| Crystal | System | Method | Remark | Result |
|---|---|---|---|---|
| clean (111)-oriented platinum surface | one impact of a neutral 14.3 eV Xe atom, θi = 45° from the normal, impact parameters b1 = 1.84 Å and b2 = 1.91 Å (both top-layer Pt), Ts = 0 K | r2SCAN molecular dynamics | one trajectory, not a mean | kinetic energy of the atoms that stay (at the run's end, after 323 fs) 2.74 eV; gain in potential energy (at the run's end, after 323 fs) 2.34 eV; energy carried off by the damping that stands for the surrounding solid (at the run's end, after 323 fs) 2.23 eV |
| gas-phase ion-pair formation e⁻ + SiMe(OH)3 → Si(OH)3⁺ + CH3⁻ + e⁻ | - | ωB97M-V//ωB97X-D3(BJ) | not checked against measurements | thermochemical threshold energy at 0 K 10.76 eV |
| glassy InGaZnO₄ | Zn atom (bonded to 4 O and 1 H; to 4 O without the defect; 1.74 Å from the defect) at interstitial H (charge -1; as H on metal; nearest metals Zn at 1.6 Å, Zn at 1.7 Å, Zn at 3.0 Å, Ga at 3.1 Å and Zn at 3.2 Å) | r2SCAN | such values missed their lab check; a learned potential made the glass; usually not the lowest form at this charge | quadrupole coupling C_Q of ⁶⁷Zn 32.6 MHz; field-gradient asymmetry η 0.89 |
| HfCl4 adsorbed on Ge(100)-(2×1), with one OH and one H on each dimer, and every OH on the same side of the row | coverage 0.78 per nm², intact | r2SCAN+rVV10 | at best metastable, as a reacted form is lower in r2SCAN+rVV10 | net Bader charge on the adsorbate -0.10 e; vacuum level shift on adsorption 1.19 eV |